First-principles data

Q: What does r²SCAN+rVV10 give for rhombohedral La8Sb4AsTe3 (No. 166)?
A: The ħω_p (intraband, unscreened) is 3.52 eV, the first (lowest) plasmon energy is 1.09 eV, the width of the transparent window on the high-energy side of the plasmon is 0.31 eV, the αs (opaque sample) is 64 %, the fraction of daylight transmitted by a 10-nm-thick film is 45 % and the width of the hyperbolic region is 0.00 eV.

Q: What does r2SCAN give for tetragonal Ca2PtZn3Ga4 (No. 115)?
A: The ħω_p (intraband, unscreened) is 5.96 eV, the minimum unscreened ħω_p over polarizations is 4.76 eV, the first (lowest) plasmon energy is 13.26 eV, the plasmonic quality factor −ε1/ε2 at 633 nm is 1.1, the αs (opaque sample) is 31 % and the fraction of daylight transmitted by a 10-nm-thick film is 34 %.

Task: estimate the r2SCAN result for hexagonal ThCu2 (No. 191).
Answer: ħω_p (intraband, unscreened) 4.80 eV, minimum unscreened ħω_p over polarizations 4.02 eV, first (lowest) plasmon energy 13.72 eV, plasmonic quality factor −ε1/ε2 at 633 nm 1.0, αs (opaque sample) 33 % and fraction of daylight transmitted by a 10-nm-thick film 31 %

Task: estimate the r2SCAN result for rhombohedral Sr2Pt6SiP (No. 166).
Answer: ħω_p (intraband, unscreened) 3.66 eV, minimum unscreened ħω_p over polarizations 2.34 eV, αs (opaque sample) 46 %, fraction of daylight transmitted by a 10-nm-thick film 28 %, width of the hyperbolic region 0.00 eV and absorptive part ε2 of the interband dielectric function averaged from 800 to 2500 nm 28

Q: What does r2SCAN give for trigonal CoPd3In2Se6 (No. 164)?
A: The ħω_p (intraband, unscreened) is 2.76 eV, the minimum unscreened ħω_p over polarizations is 2.62 eV, the first (lowest) plasmon energy is 17.20 eV, the αs (opaque sample) is 47 %, the fraction of daylight transmitted by a 10-nm-thick film is 27 % and the width of the hyperbolic region is 0.00 eV.

Q: What does r2SCAN give for ZrZn5 (P6/mmm)?
A: The ħω_p (intraband, unscreened) is 3.44 eV, the minimum unscreened ħω_p over polarizations is 3.39 eV, the first (lowest) plasmon energy is 13.47 eV, the αs (opaque sample) is 46 %, the fraction of daylight transmitted by a 10-nm-thick film is 21 % and the width of the hyperbolic region is 0.00 eV.

Q: What does r2SCAN give for tetragonal Ca2NiSn8 (No. 123)?
A: The ħω_p (intraband, unscreened) is 4.53 eV, the minimum unscreened ħω_p over polarizations is 4.48 eV, the first (lowest) plasmon energy is 13.52 eV, the plasmonic quality factor −ε1/ε2 at 633 nm is 1.1, the αs (opaque sample) is 22 % and the fraction of daylight transmitted by a 10-nm-thick film is 18 %.

Task: estimate the r²SCAN+U result for Sr2ZnFeO6 (Fm-3m).
Answer: ħω_p (intraband, unscreened) 2.20 eV, first (lowest) plasmon energy 4.65 eV, width of the transparent window on the high-energy side of the plasmon 0.00 eV, plasmonic quality factor −ε1/ε2 at 633 nm 0.05, αs (opaque sample) 65 % and fraction of daylight transmitted by a 10-nm-thick film 50 %

Q: What does r2SCAN give for tetragonal Y2CoCuC (No. 123)?
A: The ħω_p (intraband, unscreened) is 3.14 eV, the minimum unscreened ħω_p over polarizations is 3.00 eV, the first (lowest) plasmon energy is 13.53 eV, the αs (opaque sample) is 49 %, the fraction of daylight transmitted by a 10-nm-thick film is 31 % and the width of the hyperbolic region is 0.00 eV.

Q: What does r2SCAN give for Rh6In2Sn3B2 (P-62m)?
A: The ħω_p (intraband, unscreened) is 3.62 eV, the minimum unscreened ħω_p over polarizations is 3.35 eV, the first (lowest) plasmon energy is 14.66 eV, the plasmonic quality factor −ε1/ε2 at 633 nm is 0.05, the αs (opaque sample) is 45 % and the fraction of daylight transmitted by a 10-nm-thick film is 29 %.

Task: estimate the r2SCAN result for hexagonal Mg3NiGa3Ge2 (No. 189).
Answer: ħω_p (intraband, unscreened) 4.62 eV, minimum unscreened ħω_p over polarizations 3.83 eV, first (lowest) plasmon energy 15.14 eV, αs (opaque sample) 37 %, fraction of daylight transmitted by a 10-nm-thick film 10 % and width of the hyperbolic region 0.00 eV

Q: What does r2SCAN give for Sc4Ga3Sn (Pmm2)?
A: The ħω_p (intraband, unscreened) is 3.11 eV, the minimum unscreened ħω_p over polarizations is 2.55 eV, the first (lowest) plasmon energy is 14.09 eV, the αs (opaque sample) is 50 %, the fraction of daylight transmitted by a 10-nm-thick film is 33 % and the width of the hyperbolic region is 0.00 eV.